1. H₂O(ad) on a Mo(321) slab preloaded with 1.8 acac ligands per nm², 1.67 nm² cell, acac: acetylacetonate: r2SCAN+rVV10//rev-vdW-DF2 (remark: the same calculation in rev-vdW-DF2 missed its lab check on clean surfaces; the layer has a lower arrangement that the search missed) E_ads (negative if bound) -0.96 eV
2. NH₃ on F/Ru(0001) at an F precoverage of 11.8 atoms/nm², 1.02 nm² surface supercell: optB88-vdW//rev-vdW-DF2 (remark: the same calculation in rev-vdW-DF2 missed its lab check on clean surfaces) E_ads (negative if bound) -2.17 eV, adsorption energy difference from the bare surface (positive if weaker) -1.00 eV
3. octafluorocyclobutane adsorbed on bare GaN(10-10), molecularly adsorbed at 1.01 per nm²: HSE06-D3//r2SCAN+rVV10 (remark: not checked against measurements) adsorption energy E_ads (negative = exothermic) -0.45 eV
4. Rh(acac)3 adsorbed on Rh(211) precovered with 5.6 CO per nm², 1.78 nm² cell, acac: acetylacetonate: optB88-vdW//rev-vdW-DF2 (remark: the same calculation in rev-vdW-DF2 missed its lab check on clean surfaces) E_ads (negative if bound) -2.62 eV, adsorption energy difference from the bare surface (positive if weaker) 0.36 eV